Crystal & Symmetry & Functional & D(E) averaged from about 0.2 eV below to about 0.2 eV above E_F [states/eV per atom] \\
\hline
Hf2Fe2Zn & Immm, No. 71 & DFT-PBEsol & 0.776 \\
W3BC3 & Imm2 & r²SCAN+SOC & 0.486 \\